Calculated properties

At the rev-vdW-DF2//r2SCAN+rVV10 level, H2 adsorbed on a full inhibitor layer of ethanol (bound by EtOH + OH* → C2H5O* + H2O; 5.9 per nm²) on amorphous HfO2 with 6.7 OH/nm² (1.19 nm² supercell) (remark: r2SCAN+rVV10 missed its lab check on layers' densities and losses; one patch of a glass that a learned potential made; the reference surface relaxed to a lower form) shows a molecular ΔE_ads (negative for binding) of -0.10 eV.

At the rev-vdW-DF2 level, an adlayer of atomic Ni on Ni-terminated δ-Ni2Si(100) (axes b < a < c) (1.05 nm² cell) (remark: the program warned about an electronic state) shows a surface work function at 3.8 adsorbates/nm² of 4.77 eV and an average QTAIM (Bader) charge per adsorbate at 3.8 nm⁻² of -0.13 e.

At the PBEsol ΔSCF on r2SCAN+rVV10 geometries level, a C atom (bonded to O and 2 C) of intact adsorbed acetone on Mo(110)-(2×1)-O (θ = 1/2, 3-fold hollow sites) (0.89 nm⁻² coverage) (remark: not checked against measurements) shows a core-level C 1s binding-energy shift (relative to C bonded to O and 2 C in gaseous acetone, after adding the adsorbate-free surface's work function) of -2.89 eV.

At the PBEsol (partly with r2SCAN force constants) + T-matrix and Boltzmann transport level, Cl(P) in zincblende gallium(III) phosphide ([defect] = 1×10²⁰ cm⁻³, q = +2, ignoring scattering from mobile carriers) (remark: the same calculation in r2SCAN missed its lab check on dopants that give free carriers; the defect's scattering is probably a little low) shows a mean phonon-defect scattering rate at 0.5 THz (force-constant perturbation only) of 0.031 ns⁻¹, a mean phonon-defect scattering rate at 1 THz (force-constant perturbation only) of 0.63 ns⁻¹, a mean phonon-defect scattering rate at 1.5 THz (force-constant perturbation only) of 5.6 ns⁻¹, a mean phonon-defect scattering rate at 2 THz (force-constant perturbation only) of 54 ns⁻¹ and a mean phonon-defect scattering rate at 3 THz (force-constant perturbation only) of 52 ns⁻¹.

According to r2SCAN with semicore states, an O atom (bonded to 2 Ga at 1.80 to 1.81 Å) in amorphous gallium zinc oxide with an atomic Ga:Zn ratio of 1:2 (melt-quench model no. 2, without defects) (remark: such values missed their lab check; a learned potential made the glass; the sign means little, as η is near 1) has a NQCC C_Q for ¹⁷O of -4.69 MHz.

According to harmonic transition-state theory on r2SCAN+rVV10//rev-vdW-DF2, *SiClN(CH3)2 → *SiN(CH3)2 + *Cl on NbSi2(10-12) (Si-terminated) (remark: the same calculation in rev-vdW-DF2 missed its lab check on barriers) has a 200 °C forward rate constant, log10(k/s⁻¹) of 4.7, a 300 °C forward rate constant, log10(k/s⁻¹) of 6.2, a 400 °C forward rate constant, log10(k/s⁻¹) of 7.3 and a log10 of the site-normalized backward rate constant in s⁻¹ at unit coverages, 300 °C of 1.6.

At the PBEsol on r2SCAN geometries level, W(Al) in Ta2AlC in P63/mmc (remark: not checked against measurements) shows a W impurity formation energy, referenced to bulk W and bulk Al of 1.52 eV.

According to PBEsol ΔSCF on HSE06 geometries, the mean line of the regular Al atoms inside the amorphous Al2O3 in a stack of a-Al2O3/a-SiO2 stack (remark: one small model of the interface) has an Al 2p core-level binding energy referenced to the a-Al2O3 VBM (calibrated against one experimental line) of 73.17 eV.

At the r2SCAN+rVV10 level, a shorted capacitor of tetragonal (P4mm) PbTiO3 (001) between Pt(001) electrodes (17 cation planes thick, ending in TiO2, fcc Pt strained to fit the film, abrupt single-domain model) (remark: not checked against measurements) shows a through-thickness electric field in the film (positive along P, negative against it) of -1.5 MV/cm.

According to ωB97X-D3(BJ), gaseous Al(OiPr)3⁺ (doublet, cation of: triisopropoxoaluminium) has a zero-point energy of 8.046 eV.

At the r2SCAN-D4//ωB97X-D3(BJ) level, the gas-phase dissociative ionization e⁻ + RuCpCl(CO)2 → RuCl(CO)2 + Cp⁺ + 2 e⁻ (remark: not checked against measurements) shows a 0 K thermochemical limit for the reaction of 11.43 eV.

According to rev-vdW-DF2, the reaction IrH(PF3)4(g) + 5 AlH3(N(CH3)3)(g) → IrAl(s) + 4 AlF3(g) + 5 N(CH3)3(g) + 2 H2(g) + 4 PH3(g) (remark: this method missed its lab check, putting depositions too far uphill) has a reaction energy without zero-point or thermal corrections of -9.04 eV, a Gibbs free energy of reaction at 200 °C and 1 bar partial pressure of each gas of -15.74 eV, a Gibbs free energy of reaction at 300 °C and 1 bar partial pressure of each gas of -17.05 eV and a Gibbs free energy of reaction at 400 °C and 1 bar partial pressure of each gas of -18.36 eV.

According to ωB97M-V//ωB97X-D3(BJ), the gas-phase protolysis Ru(C2H5)Cp(CO)2 + CH3OH → Ru(C2H5)(CH3O)(CO)2 + CpH has a quantum tunnelling correction factor at 100 °C from the Eckart model for the highest transition state of 1, a quantum tunnelling correction factor at 200 °C from the Eckart model for the highest transition state of 1, a quantum tunnelling correction factor at 300 °C from the Eckart model for the highest transition state of 1 and a quantum tunnelling correction factor at 400 °C from the Eckart model for the highest transition state of 1.

At the rev-vdW-DF2 level, the surface reaction Ti(CH3)Cl2* + AlH3Cl* → TiH(CH3)Cl2* + AlH2Cl* on the Al-terminated γ-TiAl(110) surface (remark: this method puts whole depositions too far uphill; a bond is so stretched that an adsorbate may be little more than its pieces) shows a reaction energy with each species adsorbed separately of -0.30 eV.

According to B2GP-PLYP-D3(BJ)//ωB97X-D3(BJ), the dissociative attachment of a free electron to AlH2I (gas phase, products AlH2⁻ and I) (remark: not checked against measurements) has a 0 K thermochemical limit for the reaction of 2.68 eV.

At the ωB97M-V/SMD//B3LYP-D4 level, the aqueous GeH2(OH)-SiH3 + HF reaction (Ge–Si cleavage, SiGe cluster model) (reactants plus 3 explicit H2O, etchant conc. 1 M, direct non-adduct route) (remark: this method missed its lab check) shows a relative Gibbs energy of the pre-reactive complex (25 °C, separated reactants as zero) of 17.5 kJ/mol, a transition-state free energy at 25 °C for germanium–fluorine bond formation, germanium–silicon bond cleavage and 4 hydrogen transfers, referenced to infinitely separated reactants of 150.3 kJ/mol and a Gibbs free energy of the product complex relative to the separated reactants at 25 °C of -18.1 kJ/mol.

According to r2SCAN+rVV10, a single Pd adatom on a monolayer of Pd adopting the in-plane lattice of W(110) (remark: not checked against measurements; the added element's arrangement is assumed) has an Ed (hopping, easiest direction) of 0.325 eV.

At the binary-encounter-Bethe (BEB) theory on Hartree-Fock orbitals with an ωB97M-V threshold level, gaseous SiH(OEt) (name: ethoxohydridosilicon) (remark: not checked against measurements) shows a Maxwellian electron-impact ionization rate coefficient at Te = 2 eV of 4.1e-16 m³/s, a Maxwellian electron-impact ionization rate coefficient at Te = 3 eV of 2.7e-15 m³/s, a Maxwellian electron-impact ionization rate coefficient at Te = 5 eV of 1.5e-14 m³/s and a Maxwellian electron-impact ionization rate coefficient at Te = 10 eV of 7.5e-14 m³/s.

According to RPBE//rev-vdW-DF2, the reaction Co(CH2CHCH2)(CO)3* → Co(CH2CHCH2)(CO)2* + CO* on Si-terminated CoSi2(111) has an ETS relative to the gas-phase reactant of 1.13 eV.

According to ωB97X-D3(BJ), gaseous SnMe2(OH)2 (name: dihydroxodimethyltin) has a Hirshfeld charge q(Sn) of 0.66 e, a sum of Hirshfeld atomic charges within each CH3 ligand of -0.07 e and a Hirshfeld group charge of each hydroxido ligand of -0.26 e.

At the r2SCAN + SOC + Boltzmann transport with a constant mean free path level, D0a TaNi3 (r2SCAN-relaxed structure, a < c < b) (remark: not checked against measurements) shows an orbital MR (B ⊥ I, Bλ = 100 T nm, three-axis average) of 1.0 %, an orbital MR (B ⊥ I, Bλ = 1000 T nm, three-axis average) of 34 %, a longitudinal orbital MR (three-axis average, field × mean free path = 100 T nm) of 0.26 % and a longitudinal orbital MR (three-axis average, field × mean free path = 1000 T nm) of 5.7 %.

At the RPBE + transition-state theory with r2SCAN vibrations level, V(Ni) in Al3Ni in Pnma (remark: the same calculation in r2SCAN missed its lab check on diffusion in compounds; a lower path may exist) shows a log10(D_defect,c / cm² s⁻¹) at 300 °C of -21.1.

At the PBEsol (partly with r2SCAN force constants) + T-matrix and Boltzmann transport level, H(N) in zincblende boron nitride (charge state +1, 1 unpaired electron, free-carrier scattering neglected, defect concentration 1 × 10²⁰ cm⁻³) (remark: the same calculation in r2SCAN missed its lab check on dopants that give free carriers; the defect's scattering is probably a little low; leaves out scattering by the defect's spin or reorientation; from a small supercell, whose images affect the defect strongly) shows a relative decrease in lattice thermal conductivity κL at 300 K of 65 % and a thermal resistivity increment ΔW (300 K) of 2.2 m K/kW.

According to PBEsol on HSE06 geometries, the F(i)-F(i) complex in indium gallium zinc oxide in P2/m (Ga and Zn ordered in rows, charge -1, spin 1/2, about Cs symmetry, nucleus: Zn with 6 O at 2.00 to 2.29 Å, 2.24 Å from the atom with the most spin) (remark: this charge is never the stable one; the isotropic part lacks core polarization) has a ⁶⁷Zn Fermi contact parameter a of -18.4 MHz and a Zn-67 anisotropic HFCC A_dip (A∥ = A_iso + 2A_dip) of -3.28 MHz.